First-principles data

We ran r2SCAN on rhombohedral SrCaAg₂Cl₆ (space group R3, no. 146) and found that its formation energy per atom is -1.91 eV per atom.

We ran PBEsol on orthorhombic strontium carbonate (space group Imm2, no. 44) and found that its formation energy per atom is -2.32 eV per atom. In the lab, SrCO3 (strontianite, Pnma) shows a formation enthalpy of -294.6 kcal/mol (298 K).

We ran rVV10 on Bi2N (space group R-3m) and found that its formation energy per atom is 0.64 eV per atom.

When trigonal TiCrSiC₃ (space group P3m1, no. 156) is calculated with PBEsol, the formation energy per atom is 0.13 eV per atom.

We ran MS2 on hexagonal Nb₂ScB₆ (space group P6/mmm, no. 191) (remark: doubtful: it includes the strain energy of another functional's geometry) and found that its formation energy per atom is -0.86 eV per atom.

When tetragonal ordered Zr₀.₅Hf₀.₅O₂ (space group I4₁/a, no. 88) is calculated with PBEsol, the formation energy per atom is -3.57 eV per atom.

When trigonal cadmium metaphosphate (space group P-31m, no. 162) is calculated with SCAN+rVV10, the formation energy per atom is -2.13 eV per atom.

We ran optPBE-vdW on In3AlPAs3 (space group Cm) and found that its formation energy per atom is -0.30 eV per atom.

We ran SCAN on triclinic GaPS₂TeSe (space group P1, no. 1) (remark: doubtful: it includes the strain energy of another functional's geometry) and found that its formation energy per atom is -0.33 eV per atom.

When tetragonal KRbCs₂S₂ (space group P-4m2, no. 115) is calculated with r2SCAN, the formation energy per atom is -1.22 eV per atom.

We ran r2SCAN on Co2ZrGe2 (space group I4/mmm) and found that its formation energy per atom is -0.43 eV per atom.

When triclinic HgCd₃MgO₅ (space group P1, no. 1) is calculated with r2SCAN, the formation energy per atom is -1.31 eV per atom.

We ran AM05 on tetragonal Au₂Pt (space group I4/mmm, no. 139) (remark: doubtful: it includes the strain energy of another functional's geometry) and found that its formation energy per atom is 0.05 eV per atom.

We ran LDA on K3H2F (space group P-3m1) and found that its formation energy per atom is -1.29 eV per atom.

We ran LDA on trigonal Zn₂NaKSb₂ (space group P-3m1, no. 164) and found that its formation energy per atom is -0.34 eV per atom.

We ran SevenNet-0 (machine-learned potential) on hexagonal Ba₃B₂Ti₃O₁₂ (space group P-62m, no. 189) and found that its formation energy per atom is -2.99 eV per atom.

When tetragonal TlBaLiSb₂ (space group I-4m2, no. 119) is calculated with LDA, the formation energy per atom is -0.62 eV per atom.

We ran PBEsol on trigonal Ga₂BaSi₂ (space group P-3m1, no. 164) and found that its formation energy per atom is -0.25 eV per atom.

When rhombohedral Sn₂Pb₃S₃Se₂ (space group R3m, no. 160) is calculated with r2SCAN, the formation energy per atom is -0.57 eV per atom.

We ran HSE06 on TiVPd8 (space group P4/m) and found that its formation energy per atom is -0.50 eV per atom.

When tetragonal Ga₄Ag₂Ca (space group I4/mmm, no. 139) is calculated with PET-MAD-S 1.6 (machine-learned potential), the formation energy per atom is -0.18 eV per atom.

We ran PET-OMAD-S (machine-learned potential) on ZrCdZn2 (space group F-43m) and found that its formation energy per atom is -0.07 eV per atom.

We ran SevenNet-0 (machine-learned potential) on hexagonal ZnAuTi₄C₂ (space group P-6m2, no. 187) and found that its formation energy per atom is -0.70 eV per atom.

When InGa2Te2Se (space group Cm) is calculated with rVV10, the formation energy per atom is -0.36 eV per atom.

We ran r2SCAN+D3(BJ)-ATM on triclinic VCsOBrCl₃ (space group P1, no. 1) (remark: doubtful: it includes the strain energy of another functional's geometry) and found that its formation energy per atom is -1.85 eV per atom.

When tetragonal Mo₈W (space group I4/mmm, no. 139) is calculated with PET-MAD-S 1.6 (machine-learned potential), the formation energy per atom is 0.00 eV per atom.

When tetragonal AlRhRuNb (space group I-4m2, no. 119) is calculated with r2SCAN, the formation energy per atom is -0.71 eV per atom.

We ran HSE06 on Mg2Si2PSb3 (space group C2) and found that its formation energy per atom is -0.19 eV per atom.

When tetragonal YSi₂TaSe₈ (space group I-4m2, no. 119) is calculated with MS0, the formation energy per atom is -0.63 eV per atom.

We ran LDA on trigonal Cu₂MgSrSi₂ (space group P-3m1, no. 164) and found that its formation energy per atom is -0.34 eV per atom.

We ran r2SCAN+rVV10 on W2SnSe3S2Te (space group Cm) and found that its formation energy per atom is -0.39 eV per atom.

When Ru2Si (space group P-62m) is calculated with PBEsol, the formation energy per atom is -0.33 eV per atom.